DFT results

According to r2SCAN+rVV10, GeIr₂S₃ (P2₁) has a theoretical band gap of 0.00 eV.
According to HSE06, AlPO₄ (aluminum phosphate) (P2₁) has a theoretical band gap of 7.53 eV. Experimentally, AlPO4 (phase not stated) has an optical gap of 8.1 eV.